First-principles data

1. hexagonal TaSi$_2$(0001) on cubic Al(111): r2SCAN+rVV10 work of separation 3.40 J/m^2, minimum interfacial distance 2.69 Å, work function difference (TaSi$_2$ minus Al) 0.240 eV
2. Pnma SrCO3(101) on P-1 HfZrO4(001) [baddeleyite (001)], fit 2: r2SCAN+rVV10 work of separation 1.07 J/m^2, minimum interfacial distance 2.26 Å, potential step due to the interface dipole -1.66 eV
3. cubic Al(111) on cubic BaSe(100): r2SCAN+rVV10 (remark: this method failed a lab check: work of separation) work of separation 0.672 J/m^2
4. cubic RuAl(110) on tetragonal InGaAs$_2$(100) [zincblende (110)]: r2SCAN+rVV10 (remark: this method failed a lab check: work of separation) work of separation 2.28 J/m^2